| Formula | Space group | System | Theory | Remark | Marcus barrier for electron capture in charge state +1 [eV] | Activation barrier for capture of a hole at charge 0, Marcus model [eV] |
|---|---|---|---|---|---|---|
| diamond cubic Si | Fd-3m | C on Si's site next to interstitial Fe, net spin 3 μB at charge +1 and 2 μB at charge 0, in a metastable form at charge 0 | r2SCAN | the pair isn't bound at some charges; such barriers missed their lab check, and real ones can be far lower | 0.09 | 0.33 |